First-principles data

A W interstitial defect in corundum (alumina) (charge 0, atom: Al with 6 O at 1.82 to 2.04 Å, 4.7 Å from the defect) was studied in r2SCAN ΔSCF (remark: such values missed their lab check, which had only other elements), where its Al 2p core-level shift relative to the perfect crystal equals 0.35 eV, its Al 2p initial-state CLS vs. defect-free bulk equals 0.38 eV and its core-hole screening component of the aluminum 2p XPS chemical shift vs. the defect-free crystal equals -0.03 eV.